- ZrOsGe (#189), r2SCAN-optimized geometry: GGA-PBEsol ρλ along the a axis at constant λ 34.1 ×10⁻¹⁶ Ω m², ρ₀λ product along c (constant mean free path approximation) 7.42 ×10⁻¹⁶ Ω m², ρλ (constant λ, from direction-averaged σ) 15.5 ×10⁻¹⁶ Ω m²
- stack of α-In2Se3-type Ga2Se3 (fourfold side up), α-In2Se3-type Ga2Se3 (fourfold side down) and α-In2Se3-type Ga2Se3 (fourfold side down) (bottom to top) in AcBbA BaAcB AbBcA stacking, stacking written from the bottom layer up, anion sites capitalized: optB86b-vdW (remark: not checked against measurements) cell parameter a (kept at the isolated-layer value) 3.800 Å
- indium gallium zinc oxide (#10), oxygen–gallium divacancy, ordered-cation cell, O site, neighbours 2 Ga + 2 Zn, d_avg = 1.99 Å, M = 1 μB (q = +2), M = 2 μB (q = +1), metastable at q = +2: HSE06 hybrid DFT (remark: may be a broken-symmetry spin state; one charge is never the lowest (negative U); such values missed their lab check) effective phonon energy ħΩ in charge state +2, along the +2/+1 configuration coordinate 26 meV, relaxation energy in charge state +1, from the equilibrium geometry of charge state +2 0.99 eV, Huang–Rhys S of the final charge state +1 after a vertical transition at the geometry of charge state +2 29, effective phonon energy ħΩ in charge state +1, along the +2/+1 configuration coordinate 29 meV, PL band width W(0 K) for electron capture by the +2 state 0.43 eV
- reaction Zn(dmap)* → Zn* + dmap* on Cu(111), dmap: 1-dimethylamino-2-propoxide: harmonic transition-state theory on r²SCAN+rVV10//rev-vdW-DF2 (remark: the same calculation in rev-vdW-DF2 missed its lab check on barriers) decadic logarithm of the forward rate coefficient in s⁻¹ at 200 °C 4.7, decadic logarithm of the forward rate coefficient in s⁻¹ at 300 °C 6.1, decadic logarithm of the forward rate coefficient in s⁻¹ at 400 °C 7.1, log10 of the reverse rate constant in s⁻¹ at 300 °C, per site at unit coverages 8.7
- first transition state in the aqueous cleavage of the Sn-N bond of Sn(OH)3-NHSn(OH)3 (a cluster model of the oxidised surface of a nitride of Sn) by H2O2 (keeping its O-O bond), 3 further explicit waters, etchant at 1 mol/L, a path on which the metal first binds the new group; at this point: Sn-O forms, Sn-O breaks and H transfer: ωB97M-V/SMD//B3LYP-D4 Sn–N(leaving group) Wiberg bond index 0.54, intrinsic atomic orbital partial charge on the central tin atom 1.91 e, IAO charge q(N) of the leaving atom -0.95 e, Wiberg bond order (WBO) of the forming tin–oxygen bond 0.15
- gas-phase dissociative ionization e⁻ + AlBr3(OMe2) → AlBr3 + Me2O⁺ + 2 e⁻: ωB97M-V//ωB97X-D3(BJ) (remark: not checked against measurements) thermodynamic threshold (T = 0 K) 11.09 eV
- O-deficient site (V_O) with added N close to the a-Al2O3/a-InGaZn4O7 interface, 0.1 Å deep in a-Al2O3, measured from interface 1: r2SCAN meta-GGA (remark: one site in one model; a nearby site is lower; a lower state of another sort isn't counted; a lower structure may be missing; includes a wider rearrangement of the stack; not checked against measurements) DFT reaction energy of passivation against N2 molecules, EF at mid-gap in amorphous InGaZn4O7 (negative values exothermic) 2.03 eV, reaction energy of passivation by NH3 with release of 3/2 H2, Fermi level at midgap of amorphous InGaZn4O7 (negative = exothermic) 3.02 eV
- free-standing cubic (P-43m) ZrO2(111) slab with 5 cation layers, at -6% biaxial strain, bare, held to its symmetry: r²SCAN+rVV10 (remark: not checked against measurements; keeps its phase only while its symmetry is held; the k-mesh can miss a band edge) ionization energy at the positive polar face 7.33 eV, ionization potential of the negatively polarized surface 7.51 eV, electron affinity of the positive polar surface 3.13 eV, electron affinity (EA) on the face with negative polarisation charge 3.31 eV, theoretical bandgap (counting any surface states) 4.2 eV
- CH4 adsorbed on Mo/N-terminated β-Mo2N(001): detailed balance with unit sticking on optB88-vdW//rev-vdW-DF2 (remark: the same calculation in rev-vdW-DF2 missed its lab check on binding energies) common logarithm of the desorption rate coefficient k_des in s⁻¹ at 200 °C 11.2, common logarithm of the desorption rate coefficient k_des in s⁻¹ at 300 °C 11.5, common logarithm of the desorption rate coefficient k_des in s⁻¹ at 400 °C 11.7
- the gas-phase dissociative ionization e⁻ + Sn(CH2SiMe3)Cl3 → SnCl3⁺ + CH2SiMe3 + 2 e⁻: PBE0-D3(BJ)//ωB97X-D3(BJ) (remark: not checked against measurements) thermodynamic threshold (T = 0 K) 11.62 eV
- non-crystalline In-Ga oxide of metal composition In:Ga = 1:1, O atom (bonded to 3 In and 1 Ga; 3.12 Å from the defect) at an O vacancy (charge 0; the missing O was bonded to 1 In and 2 Ga; nearest metals Ga at 1.4 Å, Ga at 1.6 Å, In at 2.6 Å, In at 3.8 Å and In at 3.9 Å): r2SCAN meta-GGA (remark: not checked against measurements; a learned potential made the glass; with the core hole its sign may differ) O 1s XPS binding energy shift (initial-state approximation) referenced to the mean of all O sites in the defect-free film -0.17 eV, O 1s binding energy shift without final-state effects, relative to the same atom in the absence of the defect -0.14 eV
- substitutional Sn impurity at a lattice site 4.6 Å beneath the (100) surface of Mo: rev-vdW-DF2 height of Sn relative to the top atomic plane of the clean surface -4.57 Å, distance of Sn from the ideal lattice position 0.02 Å, nearest-neighbor Sn–Mo distance 2.79 Å, q_Bader(Sn) -0.17 e, largest atomic displacement in the host lattice 0.10 Å